Within DFT-PBEsol, Pb<sub>3</sub>Hf<sub>2</sub>SnO<sub>9</sub> (P3m1) is found to have an effective mass of electrons of 0.35 m_0. Within DFT-PBEsol, BaCaLa<sub>2</sub>Rh (P4/mmm) is found to have an in-plane ρλ product of 19.11 10⁻¹⁶ Ω m², a ρ × λ parallel to the c axis of 26.55 10⁻¹⁶ Ω m², a polycrystalline Poisson's ratio ν (Hill average) of 0.290, a longitudinal wave speed c<sub>L</sub> in a polycrystal of 3.258 km/s, a v<sub>t</sub> (polycrystal) of 1.773 km/s and a θ<sub>D</sub> from the mean sound velocity of 177.4 K. Within DFT-PBEsol, Rb2SbF5 (Cmcm) is found to have a mean atomic volume of 18.9 A^3/atom. Si7C (Pm) was studied in DFT (r2SCAN), where its formation energy per atom equals 0.17 eV/atom. Within DFT (LDA), SrAl<sub>5</sub> (F-43m) is found to have a mean atomic volume of 20.0 A^3/atom. IrSnTe<sub>4</sub> (C2/m) (+3% [001] uniaxial strain) was studied in PET-OMAD-S (machine-learned potential) (remark: without LO-TO splitting), where its ω<sub>max</sub>(Γ) equals 163 cm⁻¹. Within DFT (r2SCAN), Ga<sub>2</sub>BiAsO<sub>8</sub> (Cmmm) is found to have an effective mass of electrons of 0.16 m_0. Al<sub>3</sub>ScO<sub>6</sub> (R-3) was studied in DSH, where its calculated band gap equals 7.75 eV. NaGdSe<sub>2</sub> (R-3m) (biaxially strained by -0.8% in the (0001) plane) was studied in PBEsol0, where its calculated band gap equals 2.85 eV. Within vdW-DF3-opt1, ZnGeTe<sub>2</sub> (P3m1) is found to have a formation energy per atom of -0.20 eV/atom. Mg2CdZnO4 (P-4m2) (at 6 GPa) was studied in hybrid DFT (HSE06), where its calculated minimum direct band gap equals 3.020 eV. diiron silicide (P-3m1) (shear strain of +1.5% between the [0001] and [11-20] directions) was studied in CHGNet 0.3.0 (machine-learned potential), where its minimum optical phonon frequency ω<sub>min</sub> at the Γ point (imaginary modes negative) equals 59.80 cm⁻¹. Within DFT (LDA), Rb<sub>3</sub>Li<sub>2</sub>I<sub>5</sub> (Immm) (remark: doubtful: it includes the strain energy of another functional's geometry) is found to have a formation energy per atom of -1.63 eV/atom. palmierite-type Ba<sub>3</sub>Nb<sub>2</sub>O<sub>8</sub> (biaxially strained by -1% in the (10-10) plane) was studied in r²SCAN+rVV10, where its calculated band gap equals 5.23 eV. aluminum vanadate (F-43m) was studied in SCAN+rVV10, where its effective mass of electrons equals 3.31 m_0. Within DFT (LDA), HfSnPt<sub>2</sub>Se<sub>8</sub> (P2/m) (+1.2% [100] uniaxial strain) is found to have a strain energy per atom of 0.812 meV/atom and a longitudinal stress in uniaxial tension (+) or compression (−) of 1.003 GPa. HfZrCr<sub>4</sub> (F-43m) was studied in AM05, where its formation energy per atom equals -0.07 eV/atom. Sc2HfC2 (Immm) was studied in DFT (r2SCAN), where its density equals 6.333 g/cm3, its mean nearest-neighbour distance equals 2.289 Å, its unit cell dimension a equals 3.282 Å, its unit-cell edge length b equals 4.659 Å, its lattice constant c equals 10.03 Å and its mean distance between the carbon site and the 6 closest atoms equals 2.307 Å. Nb4Se3S5 (Cm) was studied in PET-OMat-S (machine-learned potential) (remark: doubtful: it includes the strain energy of another functional's geometry), where its formation energy referenced to the P-3m1 phases of NbSe<sub>2</sub> and NbS<sub>2</sub> equals -2.246 meV/atom. Within DFT-PBEsol, Mg<sub>2</sub>InN (R-3m) is found to have a bulk modulus of 65 GPa. Ti<sub>4</sub>MoAl<sub>3</sub> (P4/mmm) was studied in SevenNet-l3i5 (machine-learned potential), where its minimum optical phonon frequency ω<sub>min</sub> at the Γ point (imaginary modes negative) equals 92.93 cm⁻¹. KRbLi<sub>2</sub>Cd<sub>2</sub>O<sub>4</sub> (Cm) was studied in DFT (r2SCAN), where its mean atomic volume equals 15.0 A^3/atom. Within hybrid DFT (HSE06), full-Heusler MnCo<sub>2</sub>Al (+1.6% biaxial (001) strain at constant perpendicular cell length) is found to have a magnetic moment of 1.87 μ_B/atom. In experiments on unstrained MnCo2Al (Fm-3m), the saturation moment per atom is 1 μB. Within r²SCAN+D3(BJ)-ATM, vanadium digermanide (I4/mmm) (shear strain of +5.4% between the [001] and [110] directions) is found to have an electronic DOS in a window of about ±0.2 eV centered on the Fermi energy of 0.409 states/eV per atom, a mean Fermi speed of 5.088 10⁵ m/s, a strain energy per atom of 20.77 meV/atom and a τ of 8.572 GPa.